First-principles data

W4TeS3Se4 (space group Pm); PET-OMAD-S (machine-learned potential) (remark: doubtful: it includes the strain energy of another functional's geometry); mixing enthalpy with respect to Pm WSSe and Pm WTeSe 0.417 meV atom⁻¹